Simulation summary

Crystal	Symmetry	Method	Heat of formation [eV/atom]	experiment
CoLuSb	F-43m, no. 216	r2SCAN	-0.57	-
AcGePt	P6_3/mmc, no. 194	r2SCAN	-1.14	-
HgPbRa	P6_3mc, no. 186	r2SCAN	-0.57	-
Co4FeGa2Mo	P4/mmm, no. 123	r2SCAN	-0.17	-
BiBr6Cs2K	P-1, no. 2	r²SCAN+rVV10	-1.59	-
Ba8Mn13O40Pd3	P2/m, no. 10	r²SCAN+U	-2.10	-
CaKO7	C2, no. 5	r2SCAN	-0.97	-
NdPt	Cmcm	PBE	-1.12	NdPt (phase not stated): formation enthalpy -208.8 kJ/mol (298 K, high temperature calorimetry)
BrFeMoO4	Imm2, no. 44	r²SCAN+U	-1.61	-
CeO4P	I4_1/a, no. 88	r²SCAN+U	-3.32	CeO4P (monazite, P21/c): formation enthalpy -1942.6 kJ/mol (298 K)
B4CoNp	P4/mmm, no. 123	r2SCAN	-0.54	-
Br2FFe	C2/c, no. 15	r²SCAN+U+rVV10	-1.21	-